Calculated properties

[rev-vdW-DF2] Se2Te2TiW (P-6m2), biaxially strained by +1% in the (0001) plane: lattice strain perpendicular to the (0001) planes = -0.643 %
[PBEsol] In4GaP3Sb2 (R3m), -0.75% biaxial strain in the (0001) plane: lattice strain perpendicular to the (0001) planes = 0.455 %
[PBEsol] HfN3TiZr (P3m1), biaxially strained by -1.5% in the (0001) plane: lattice strain perpendicular to the (0001) planes = 1.309 %
[PBE] AgInBr2 (P-3m1), +4.5% biaxial strain in the (0001) plane: lattice strain perpendicular to the (0001) planes = -4.944 %